{"compound": "Mg₂CdHg₄Te₇", "space_group": "R3m", "system": "neutral V_Mg center (site 2 of 2), periodic cell with 42 atoms", "method": "DFT-r2SCAN", "mean outward relaxation of the nearest neighbours around the defect [Å]": -0.205, "displacement d_max of the most displaced host atom [Å]": 0.341}
{"compound": "CsLiI₂", "space_group": "P4/nmm", "system": "neutral V_Li center, periodic cell with 64 atoms", "method": "DFT-r2SCAN", "mean outward relaxation of the nearest neighbours around the defect [Å]": 0.087, "displacement d_max of the most displaced host atom [Å]": 0.146}
{"compound": "FeIr₄ZnGa₂", "space_group": "P4/mmm", "system": "neutral Ir_Ga center (site 1 of 2), periodic cell with 32 atoms", "method": "DFT-r2SCAN", "mean outward relaxation of the nearest neighbours around the defect [Å]": 0.049, "displacement d_max of the most displaced host atom [Å]": 0.107}
{"compound": "Be₂Zn₂STe₃", "space_group": "P4̄m2", "system": "neutral V_Te center (next to 4 Zn), periodic cell with 32 atoms", "method": "DFT-r2SCAN", "mean outward relaxation of the nearest neighbours around the defect [Å]": -0.390}
{"compound": "SrCaZn₂As₃", "space_group": "P1̄", "system": "neutral Zn_As center (7-fold site), periodic cell with 28 atoms", "method": "DFT-r2SCAN", "mean outward relaxation of the nearest neighbours around the defect [Å]": 0.008, "displacement d_max of the most displaced host atom [Å]": 0.194}
{"compound": "HfNb2WN2", "space_group": "P4mm", "system": "neutral Nb vacancy (site 1 of 2), 24-atom cell", "method": "DFT-r2SCAN", "mean outward relaxation of the nearest neighbours around the defect [Å]": 0.039, "displacement d_max of the most displaced host atom [Å]": 0.251}
{"compound": "CoNi₂CuAl₄", "space_group": "R3̄m", "system": "neutral V_Cu center, periodic cell with 32 atoms", "method": "DFT-r2SCAN", "mean outward relaxation of the nearest neighbours around the defect [Å]": -0.071, "displacement d_max of the most displaced host atom [Å]": 0.081}
{"compound": "La₃Y₂ScTe₆", "space_group": "C2/m", "system": "neutral V_Te center (next to 3 La, 2 Sc and 1 Y), periodic cell with 36 atoms", "method": "DFT-r2SCAN", "mean outward relaxation of the nearest neighbours around the defect [Å]": 0.048, "displacement d_max of the most displaced host atom [Å]": 0.214}
{"compound": "Nb₃Mn₅Co₃Al", "space_group": "P3m1", "system": "neutral Nb_Mn center (next to 3 Co, 3 Mn and 6 Nb), periodic cell with 36 atoms", "method": "DFT-PBEsol", "mean outward relaxation of the nearest neighbours around the defect [Å]": 0.070, "displacement d_max of the most displaced host atom [Å]": 0.106}
{"compound": "CaTlTeI", "space_group": "R3m", "system": "neutral V_Ca center, periodic cell with 28 atoms", "method": "r2SCAN+rVV10", "mean outward relaxation of the nearest neighbours around the defect [Å]": 0.027, "displacement d_max of the most displaced host atom [Å]": 0.159}
{"compound": "W₂MoAl₃N₆", "space_group": "P3m1", "system": "neutral W_Mo center, periodic cell with 48 atoms", "method": "DFT-r2SCAN", "mean outward relaxation of the nearest neighbours around the defect [Å]": -0.020}
{"compound": "Mg₂Ta₂Ir₃", "space_group": "R3̄m", "system": "neutral Ta_Mg center, periodic cell with 28 atoms", "method": "DFT-r2SCAN", "mean outward relaxation of the nearest neighbours around the defect [Å]": -0.020, "displacement d_max of the most displaced host atom [Å]": 0.184}
{"compound": "Ge5C", "space_group": "P-3m1", "system": "neutral C vacancy, 36-atom cell", "method": "DFT-r2SCAN", "mean outward relaxation of the nearest neighbours around the defect [Å]": -1.302, "displacement d_max of the most displaced host atom [Å]": 1.302}
{"compound": "CaPb₂SnTe₄", "space_group": "P2/m", "system": "neutral Sn_Te center (next to 1 Ca, 3 Pb and 2 Sn), periodic cell with 32 atoms", "method": "DFT-r2SCAN", "mean outward relaxation of the nearest neighbours around the defect [Å]": -0.099, "displacement d_max of the most displaced host atom [Å]": 0.227}
{"compound": "BaBe₂ZnB₂O₆F₂", "space_group": "P3̄", "system": "neutral B_Be center, periodic cell with 42 atoms", "method": "DFT-r2SCAN", "mean outward relaxation of the nearest neighbours around the defect [Å]": -0.145, "displacement d_max of the most displaced host atom [Å]": 0.174}
{"compound": "Ga6PSb5", "space_group": "P3m1", "system": "neutral Sb vacancy (site 1 of 5), 36-atom cell", "method": "DFT-r2SCAN", "mean outward relaxation of the nearest neighbours around the defect [Å]": -0.271, "displacement d_max of the most displaced host atom [Å]": 0.480}